DFT results

1. rhombohedral PdPt<sub>2</sub>Cu<sub>6</sub> (#166): DFT-r2SCAN ⟨q<sub>Bader</sub>⟩(Pd) -0.26 e, ⟨q<sub>Bader</sub>⟩(Pt) -0.58 e, ⟨q<sub>Bader</sub>⟩(Cu) 0.24 e
2. orthorhombic Fe<sub>6</sub>PdPt<sub>5</sub> (#71): DFT-r2SCAN μ<sub>0M</sub> 1.49 T, spin polarisation P(E<sub>F</sub>) -57 %
3. orthorhombic Ir<sub>3</sub>Ga<sub>2</sub>B (#25): DFT-r2SCAN theoretical E<sub>g</sub> (with SOC) 0.00 eV
4. CaRhGe (P21/c): DFT-r2SCAN L* 73, CIELAB a* 4, b* (CIELAB color) -2, CIELAB chroma 5
5. rhombohedral MgHfZr<sub>2</sub> (#160): DFT-r2SCAN imaginary dielectric function ε<sub>2</sub> (interband only) at 3 eV 12, imaginary dielectric function ε<sub>2</sub> (interband only) at 5 eV 7.1
6. monoclinic AlSnBrCl<sub>4</sub> (#12): r²SCAN+rVV10 pressure derivative of the band gap 11.6 meV/GPa, theoretical volume deformation potential of the band gap a<sub>V</sub> -0.13 eV, theoretical volume deformation potential of the minimum direct band gap -0.24 eV, bulk modulus 11.6 GPa
7. orthorhombic Ag<sub>6</sub>Au<sub>5</sub>Ga (#71): DFT-r2SCAN electric field gradient V<sub>zz</sub> at Ga 2.26 ×10²¹ V/m², quadrupole asymmetry parameter for gallium 0.14, magnitude of C<sub>Q</sub>(Ga) 9.33 MHz, highest zero-field quadrupole resonance frequency of the Ga nuclei 4.68 MHz
8. orthorhombic Cs<sub>2</sub>FeCrS<sub>4</sub> (#70): DFT-r2SCAN mean atomic spin moment of iron including its induced spin density 3.96 μB, mean atomic spin moment of chromium including its induced spin density 1.97 μB
9. tetragonal Sr<sub>2</sub>CaAsN (#123): r²SCAN+rVV10 energy above the ground-state hull 34 meV atom⁻¹, cohesion energy 3.96 eV per atom, ρ<sub>calc</sub> 4.14 g cm⁻³
10. orthorhombic IrAg<sub>2</sub>Zn<sub>8</sub> (#71): DFT-r2SCAN Ir 5d electron count per atom (filled states) 8.6, centroid of the occupied Ir 5d PDOS (E<sub>F</sub> = 0) -2.83 eV, Ag 4d electron count per atom (filled states) 9.8, centroid of the occupied Ag 4d PDOS (E<sub>F</sub> = 0) -5.82 eV, Zn 3d electron count per atom (filled states) 10, centroid of the occupied Zn 3d PDOS (E<sub>F</sub> = 0) -7.85 eV
11. MnReF6 (R-3): r²SCAN+U V/N 14.2 A^3/atom
12. triclinic C<sub>2</sub>H<sub>6</sub>N<sub>8</sub>O<sub>5</sub> (#2): r²SCAN+rVV10 24 component of the elastic stiffness tensor in Voigt notation -6.5 GPa, 25 component of the elastic stiffness tensor in Voigt notation 4.2 GPa, 26 component of the elastic stiffness tensor in Voigt notation 2.3 GPa, 34 component of the elastic stiffness tensor in Voigt notation -3.8 GPa, 35 component of the elastic stiffness tensor in Voigt notation 4.2 GPa, 36 component of the elastic stiffness tensor in Voigt notation 1.4 GPa
13. CaH4C4O6 (C2221): r²SCAN shifted to the HSE06 gap refractive index along the a axis at 589 nm 1.74, refractive index at 589 nm for light polarized along b 1.67, index of refraction along c at a wavelength of 589 nm 1.58
14. Nb4Rh3Pt2 (C2/m): DFT-r2SCAN 11 component of the elastic stiffness tensor in Voigt notation 381 GPa, 12 component of the elastic stiffness tensor in Voigt notation 182 GPa, 13 component of the elastic stiffness tensor in Voigt notation 166 GPa, 22 component of the elastic stiffness tensor in Voigt notation 311 GPa, 23 component of the elastic stiffness tensor in Voigt notation 226 GPa, 33 component of the elastic stiffness tensor in Voigt notation 326 GPa
15. monoclinic Li<sub>4</sub>GaIrO<sub>6</sub> (#5): DFT-r2SCAN ΔH<sub>f</sub> -1.82 eV per atom
16. YAuS2 (R-3m): r²SCAN+rVV10 ΔH<sub>f</sub> -1.46 eV per atom
17. monoclinic WO<sub>2</sub>(SeO<sub>3</sub>) (#9): DFT-r2SCAN minimum selenium–oxygen bond distance d<sub>min</sub> 1.65 Å, minimum tungsten–oxygen bond distance d<sub>min</sub> 1.70 Å
18. orthorhombic TlPO<sub>2</sub>F<sub>2</sub> (#63): r²SCAN+rVV10 electric field gradient V<sub>zz</sub> at Tl 12.4 ×10²¹ V/m², quadrupole asymmetry parameter for thallium 0.58, electric field gradient V<sub>zz</sub> at P -10.3 ×10²¹ V/m², quadrupole asymmetry parameter for phosphorus 0.45, electric field gradient V<sub>zz</sub> at O 7.39 ×10²¹ V/m², quadrupole asymmetry parameter for oxygen 0.19
19. hexagonal ScCo<sub>3</sub>GeC (#191): DFT-r2SCAN mean imaginary part of the interband dielectric function from 800 to 2500 nm 33
20. Ba7Ti2Ta4O21 (R-3m): r²SCAN+SOC energy separation of the spin-split valence bands 0.00 meV, α (VB spin splitting) 0.00 eV Å, spin-splitting energy ΔE (CB) 0.00 meV, SOC-induced spin-splitting parameter α (conduction band) 0.00 eV Å
21. monoclinic Na<sub>2</sub>MnTi<sub>2</sub>Se<sub>6</sub> (#12): r²SCAN shifted to the HSE06 gap refractive index at 589 nm for light polarized along b 2.79, index of refraction at 8° to the a-axis for a wavelength of 589 nm 2.82, principal refractive index at 589 nm (axis nearly normal to the ab plane) 2.92
22. trigonal Mg<sub>2</sub>PdAl<sub>6</sub> (#164): DFT-r2SCAN ⟨q<sub>Bader</sub>⟩(Mg) 1.57 e, ⟨q<sub>Bader</sub>⟩(Pd) -3.44 e, ⟨q<sub>Bader</sub>⟩(Al) 0.05 e
23. orthorhombic Sc<sub>2</sub>TeS<sub>2</sub> (#71): r²SCAN+rVV10 compression modulus 57 GPa
24. monoclinic Y<sub>4</sub>GeSb<sub>2</sub>Se (#10): r²SCAN+rVV10 Y 4d contribution to N(E<sub>F</sub>) in states per eV per Y atom 0.15, Ge 4s contribution to N(E<sub>F</sub>) in states per eV per Ge atom 0.001, Ge 4p contribution to N(E<sub>F</sub>) in states per eV per Ge atom 0.19, Sb 5s contribution to N(E<sub>F</sub>) in states per eV per Sb atom 0.001, Sb 5p contribution to N(E<sub>F</sub>) in states per eV per Sb atom 0.11, Se 4p contribution to N(E<sub>F</sub>) in states per eV per Se atom 0.025
25. hexagonal CeMgPt (#189): DFT-r2SCAN ΔH<sub>f</sub> -0.92 eV per atom
26. Mg3Ag4 (I4/mmm): DFT-r2SCAN V/N 17.9 A^3/atom
27. Mg2Pd5Bi (Pbam): DFT-r2SCAN Bader volume averaged over Mg sites 5.6 Å^3, Bader volume averaged over Pd sites 19.9 Å^3, Bader volume averaged over Bi sites 21.3 Å^3
28. orthorhombic BaAl<sub>4</sub>O<sub>7</sub> (#62): DFT-r2SCAN ⟨q<sub>Bader</sub>⟩(Ba) 1.65 e, ⟨q<sub>Bader</sub>⟩(Al) 2.57 e, ⟨q<sub>Bader</sub>⟩(O) -1.70 e
29. orthorhombic MnPt<sub>5</sub> (#65): DFT-r2SCAN theoretical bandgap energy 0.00 eV
30. orthorhombic NaPbBr<sub>2</sub>Cl (#63): r²SCAN+rVV10 shifted to the HSE06 gap direct optical absorption onset E<sub>onset</sub> at 1 μm⁻¹ 4.42 eV, theoretical E<sub>onset</sub> − E<sub>g</sub> 0.19 eV, direct optical absorption onset E<sub>onset</sub> at 10 μm⁻¹ 4.78 eV, direct contribution to the absorption coefficient at 589 nm 0.00 per μm, ideal PCE at 0.5 μm absorber thickness (direct transitions only) 0.0 %
31. orthorhombic ScSi (#63): DFT-r2SCAN N(E<sub>F</sub>) 0.49 per eV per atom
32. tetragonal Ca<sub>2</sub>MgRh<sub>4</sub>Ge<sub>3</sub> (#115): DFT-r2SCAN Ca 3d contribution to N(E<sub>F</sub>) in states per eV per Ca atom 0.25, Rh 4d contribution to N(E<sub>F</sub>) in states per eV per Rh atom 0.36, Ge 4s contribution to N(E<sub>F</sub>) in states per eV per Ge atom 0.052, Ge 4p contribution to N(E<sub>F</sub>) in states per eV per Ge atom 0.35